Calculated properties

removal of NiPr2 from gaseous InCl2(NiPr2) to leave InCl2 by r2SCAN-D4//ωB97X-D3(BJ) (remark: not checked against measurements) -> 0 K bond dissociation energy 2.14 eV
hexafluorobutadiene adsorbed on fluorinated monoclinic HfO2(001), with 7.6 bridging F per nm², coverage 0.95 per nm², intact by RPBE-D3//r2SCAN+rVV10 (remark: not checked against measurements; one of several forms of this termination; the surface is metastable, as it has a lower form; at best metastable, as a reacted form is lower in r2SCAN+rVV10) -> binding energy to the surface (negative if bound) 0.30 eV
a-InGaZnO4 (cooling rate 270 K/ps), Zn atom (bonded to 4 O; 2.70 Å from the defect) at interstitial H (charge -1; as a hydroxyl; nearest metals Ga at 2.2 Å, Ga at 2.3 Å, Ga at 2.6 Å, Zn at 2.7 Å and Ga at 2.8 Å) by HSE06 on r2SCAN geometries (remark: such values missed their lab check; a learned potential made the glass; metals trap two of the electrons, and in HSE06 such forms are almost never as stable as charge +1; includes a lasting rearrangement of the glass) -> ⁶⁷Zn C_Q -31.5 MHz
the reaction CH3CH* → CH3* + CH* on N-terminated ε-TaN(10-11) by r2SCAN+rVV10//rev-vdW-DF2 (remark: not checked against measurements) -> reaction energy for separately adsorbed reactants and products -0.76 eV
clean W(110) surface, reaction Mo(NMe2)4 → C8H23MoN4* + H* (by C-H scission; Mo(NMe2)4 = tetrakis(dimethylamido)molybdenum) at a full inhibitor layer of bis(dimethylamino)dimethylsilane (bound by SiMe2(NMe2)2 → SiC4H12N* + C2H6N*; 1.3 per nm²), 1.48 nm² cell, gas at 10 Pa by transition-state theory on r2SCAN+rVV10 (remark: not checked against measurements; with estimated vibrations) -> activation energy for reaction out of the adsorbed state from the Arrhenius equation at 250 °C 1.49 eV, log10 A (s⁻¹), reaction from the adsorbed state, 250 °C 8.6, log10 k_fwd (k_fwd in s⁻¹, adsorbed reactant) at 250 °C -5.8, log10 kr (reverse reaction, kr in s⁻¹) at 250 °C 2.6, log10 of the reaction probability per impingement at T = 250 °C -19.1
amorphous phase of In-Ga-Zn-O with 1:3:2 cation stoichiometry, O atom (bonded to 2 In and 2 Ga at 1.83 to 2.30 Å), defect-free, quenched sample 5 by r2SCAN with semicore states (remark: such values missed their lab check; a learned potential made the glass) -> NQCC C_Q for ¹⁷O 1.50 MHz
Y-doped monoclinic Hf0.5Zr0.5O2 (P21/c) with Y on 6.25% of cation sites and charge-compensating vacancies on 1.56% of O sites, clamped to the polar phase's (001) plane at +1% biaxial strain, in its own lowest orientation, one quasi-random Hf15Zr15Y2O63 cell by HSE06 on r2SCAN+rVV10 geometries (remark: not checked against measurements) -> film energy relative to the polar orthorhombic phase (Pca2_1) film -49.5 meV per formula unit
gaseous SiH3(NCO), name: (isocyanato)silane by binary-encounter-Bethe (BEB) theory on Hartree-Fock orbitals with an ωB97M-V threshold (remark: not checked against measurements) -> total cross section for ionization by electron impact at 12 eV 0.152 Å², total cross section for ionization by electron impact at 15 eV 0.779 Å², total cross section for ionization by electron impact at 20 eV 2.34 Å², total cross section for ionization by electron impact at 30 eV 5.05 Å², total cross section for ionization by electron impact at 50 eV 7.38 Å², total cross section for ionization by electron impact at 70 eV 7.99 Å²
gaseous NiCl2(py), name: dichloro(pyridine)nickel by ωB97M-V//ωB97X-D3(BJ) -> change in anion energy upon geometry optimization from the neutral structure -0.07 eV
clean (100) surface of TiN, surface Ti atom (bonded to 5 N, and to S of the adsorbate; 0.1 Å below the adsorbate-free surface's top heavy atom) beside intact adsorbed thiophene, coverage 0.86 per nm² by r2SCAN ΔSCF on r2SCAN+rVV10 geometries (remark: its lab check passed, but had no case like this; its calibration, in a metal, may not carry over) -> binding energy Eb of the titanium 2p3/2 level with respect to the Fermi energy after calibration to one experimental line 454.86 eV
dissociative electron ionisation of an isolated IrH molecule (products: Ir, H⁺, 2 e⁻) by B2GP-PLYP-D3(BJ)//ωB97X-D3(BJ) (remark: not checked against measurements; includes a large, rough spin-orbit shift) -> thermochemical threshold Eth(0 K) 16.53 eV
removal of the CH3C(O)CHC(CH2)O ligand from adsorbed Mo(CH3C(O)CHC(CH2)O) on Mo(111) to form Mo* + CH3C(O)CHC(CH2)O* by rev-vdW-DF2 (remark: this method puts whole depositions too far uphill) -> reaction energy for separately adsorbed reactants and products 0.14 eV
ScAl3 in #221 by r2SCAN (remark: not checked against measurements) -> energy of formation of a Schottky defect per formula unit in the dilute limit 5.07 eV, E_f of an antisite pair at infinite separation 3.59 eV, Al Frenkel pair formation energy for well-separated defects 4.36 eV, Sc Frenkel pair formation energy for well-separated defects 5.77 eV
pristine amorphous Al2O3, HfCl4 adsorbed, 1.11 nm² cell, gas at 10 Pa by transition-state theory on r2SCAN+rVV10 (remark: one patch of a glass that a learned potential made) -> log10(equilibrium coverage) of the molecularly adsorbed species at 250 °C, as a fraction of sites and with reactions neglected 0.0
the gas-phase dissociation RuI(CO) → Ru(CO) + I by r2SCAN-D4//ωB97X-D3(BJ) (remark: not checked against measurements; includes a large, rough spin-orbit shift; a ground state's spin is unsure) -> 0 K bond dissociation energy 2.48 eV
a-SiO2 (4.1 OH/nm²), band of the bend of OH bonded to Si (the 3rd highest in wavenumber of 4 such; one mode per cell) at the reacting site after the step O-H* + O-MoCl4* → (O)2MoCl3* + HCl (earlier: MoCl5 binds at O-H and loses Cl as HCl), 1.5 nm² cell by r2SCAN+rVV10 (remark: one small patch, and a learned potential made the glass; the product may have lower forms) -> proportion of the band due to the named motion 65 %
atomic C adlayer on the Sc/Si-terminated ScSi(010) surface (c < a < b), 1.16 nm² cell by r2SCAN+rVV10//rev-vdW-DF2 (remark: not checked against measurements; the surface itself rearranges; lies above a mixture of thinner and denser layers in rev-vdW-DF2) -> average formation energy per adsorbate at a coverage of 6.9 nm⁻², relative to gas-phase CH4 and H2 2.31 eV, average formation energy per adsorbate at a coverage of 8.6 nm⁻², relative to gas-phase CH4 and H2 2.23 eV
gas-phase reaction TiMe4 + H2S → TiMe3(SH) + CH4 by r2SCAN-D4//PBE0-D3(BJ) (remark: not checked against measurements; the barrier from the reactants' complex may be much higher) -> ΔH‡ (298 K), one step, relative to separated reactants 25.4 kJ/mol
helium–silicon neutral-atom pair in isolation, lowest electronic state found, positive if the Si end is positive by scalar-relativistic r2SCAN -> dipole at 0.6 Å internuclear separation -1.48 D, dipole at 0.7 Å internuclear separation -1.66 D, dipole at 0.8 Å internuclear separation -1.79 D, dipole at 0.9 Å internuclear separation -1.88 D, dipole at 1 Å internuclear separation -1.91 D, dipole at 1.1 Å internuclear separation -1.89 D
CdZr in #129 by RPBE + Boltzmann transport with electron-phonon scattering (remark: the same calculation in r2SCAN missed its lab check) -> electron-phonon resistivity at 295 K along [100] 26.4 μΩ·cm, ρc(295 K), phonon-limited 34.0 μΩ·cm, 295 K lattice-scattering resistivity ρph (harmonic mean over the three principal axes) 28.5 μΩ·cm, λ_mfp at 295 K, from ρλ/ρe-ph 4.67 nm
Mo3Al8 in #12 by PBEsol (remark: it has a gap in HSE06, so may be no metal) -> cell length a 9.1635 Å, b 3.6245 Å, unit-cell edge length c 10.0059 Å
the reaction cyclo[C(CH2CH3)(O)CHCHCHCH]* → CH3CH2C(O)CHCHCHCH* on Ni(111) by r2SCAN+rVV10//rev-vdW-DF2 (remark: not checked against measurements) -> reaction energy for separately adsorbed reactants and products -0.34 eV
F-43m GaAs containing 8.1×10²⁰ cm⁻³ of C_As defects (3.7% of As sites), periodic array of neutral dopants, at the undoped r2SCAN lattice, no spin-orbit coupling by HSE06 on r2SCAN geometries (remark: this method missed its lab check) -> calculated bandgap shift upon doping, measured between the host-like band edges -0.254 eV
the aqueous half-reaction [Ir(OH)5(H2O)]⁻ + e⁻ ⇌ [Ir(OH)5(H2O)]²⁻ by ωB97M-V/C-PCM//B3LYP-D4 with no outer waters and a literature proton hydration energy (remark: the same calculation in ωB97M-V/SMD missed its lab check) -> E° vs SHE -0.70 V